First-principles data

compound & symmetry & case & functional & result \\
\hline
LiCo3Fe3Si4 & #160 & - & DFT-PBE & density of states within about 0.4 eV of the Fermi level 0.740 states/eV per atom; spin polarisation near the Fermi level -46.94 %; largest spin moment on one atom 1.715 μB \\
ordered In0.25Ga0.75P & #160 & neutral gallium vacancy (site 3 of 3), supercell of 32 atoms & DFT-PBEsol & mean outward shift of the defect site's first shell of neighbours -0.121 Å; largest shift of a host atom 0.253 Å \\